Computed values

## hexagonal TaSiC₂ (P6₃mc), substitutional N impurity at the C site (next to 3 Si and 1 Ta), sublattice concentration 1/16
MACE-MPA-0 (machine-learned potential) results
substitutional energy: -1.42 eV

## BiRuO3 (R3c), Pb substituting for Bi, 1 in 6
DFT-PBEsol results
substitutional energy: -0.05 eV

## cubic SrTiO₃, substitutional Y impurity at the Sr site, sublattice concentration 1/8
PW91 results
remark: doubtful: it includes the strain energy of another functional's geometry
substitutional energy: -0.11 eV

## ScIn2AlO6 (R3), Pb substituting for Sc, 1 in 4
SevenNet-l3i5 (machine-learned potential) results
substitutional energy: 7.22 eV